Calculated properties

- Ti₂Mo₂Al intermetallic [R3̄m, rhombohedral]: r²SCAN volume 16.0 Å³ per atom
- BaCdTe₂ (barium cadmium telluride) [I4/mcm, tetragonal]: HSE06 calculated least direct gap 1.96 eV
- Na2Mg5HfTa4Ru4 [I4mm]: r²SCAN density 7.71 g/cm³, energy above competing phases 35 meV/atom, cohesive energy 4.91 eV/atom, states at Fermi level 0.39 per eV per atom
- Ca3TeSeS [Imm2], (010) surface: r²SCAN ionization energy 4.50 eV